Calculated properties

Q: What does DFT-LDA give for C2H6Zn (P2_1/c, #14)?
A: The calculated smallest direct gap is 4.440 eV.

Task: estimate the r2SCAN meta-GGA result for In3Ga5As7Sb (Pm).
Answer: mean distance from the As site to its 4 nearest neighbours 2.536 Å

Task: estimate the CHGNet 0.3.0 (machine-learned potential) result for Pt8SeS7 (P1, #1) (-1.6% uniaxial strain along [010]).
Answer: volume 18 Å³/atom

Q: What does DFT-LDA give for Be3Zn3S4Te2 (P3m1, #156) (-0.75% biaxial strain in the (0001) plane)?
A: The calculated band gap is 1.3 eV.